Computed values

- SrSn2Sb2As4 (P-3m1, trigonal): DFT-PBEsol volume 26 Å^3/atom
- Mn3FeGe3 (P-1, triclinic): DFT-r2SCAN volume 14 Å^3/atom
- ScPdBe2 (Fm-3m, cubic): DFT-r2SCAN volume 13 Å^3/atom
- Yb3Zn3Bi4 (I-43d): DFT-r2SCAN volume 26 Å^3/atom
- Ta3N4 (Pnma, orthorhombic): DFT-r2SCAN volume 10 Å^3/atom
- Bi2S5 (I4, tetragonal): r2SCAN+rVV10 volume 29 Å^3/atom
- FePdAs (P2_1/m, monoclinic): DFT-r2SCAN volume 15 Å^3/atom
- Mg2Fe2Se5 (C2/m, monoclinic): r2SCAN+rVV10 volume 21 Å^3/atom
- LaScC2 (P42/mmc): r2SCAN+rVV10 volume 17 Å^3/atom
- Al2Te2S (C2, monoclinic): r2SCAN+rVV10 volume 31 Å^3/atom
- Sr2GeO3 (P21/c): DFT-r2SCAN volume 17 Å^3/atom
- Sr8Ti5Re3O24 (Pm-3m, cubic): r2SCAN+U volume 12 Å^3/atom
- SiSe (C2/m, monoclinic): r2SCAN+rVV10 volume 26 Å^3/atom
- LiSi3N4 (Cmc2_1, orthorhombic): DFT-r2SCAN volume 10 Å^3/atom
- YCu5O4 (P2/c, monoclinic): r2SCAN+rVV10 volume 13 Å^3/atom
- Sc2Te2Se (Cmc21): r2SCAN+rVV10 volume 28 Å^3/atom
- Y4B3C4 (P-1): r2SCAN+rVV10 volume 14 Å^3/atom
- Cs3Ba2SrBi3 (Amm2, orthorhombic): r2SCAN+rVV10 volume 47 Å^3/atom
- TiGeMoO6 (Cmmm): r2SCAN+U volume 10 Å^3/atom
- CsSrFe3O6 (Pca2_1, orthorhombic): r2SCAN+U volume 18 Å^3/atom
- Sc2Be3SiC4 (P-3m1, trigonal): DFT-r2SCAN volume 9 Å^3/atom
- Zr4W3Os9 (Pm-3m): DFT-r2SCAN volume 16 Å^3/atom
- Cs2Au2Sn (P4_2/mmc, tetragonal): DFT-r2SCAN volume 43 Å^3/atom
- Al2ZrS5 (P2_1/m, monoclinic): r2SCAN+rVV10 volume 22 Å^3/atom